Formula  System  Theory  Remark  Arrhenius activation energy of molecular desorption (250 °C) [eV]  Log10 of the rate constant of molecular desorption in s⁻¹ (150 °C)  Log10 of the rate constant of molecular desorption in s⁻¹ (250 °C)  Log10 of the rate constant of molecular desorption in s⁻¹ (350 °C)
NH₂/NH-terminated amorphous Si₃N₄ (4.3 NH₂/nm², 4.3 NH/nm²)  bis(cyclopentadienyl)dimethylhafnium adsorbed on a full inhibitor layer of acetic acid (bound by AcOH + NH2* → C2H3O2* + NH3; 4.3 per nm²), supercell area of 1.16 nm²  transition-state theory on rev-vdW-DF2//r²SCAN+rVV10  not checked against measurements; one patch of a glass that a learned potential made; the slab has a lower form; with estimated vibrations  0.64  10.2  11.7  12.6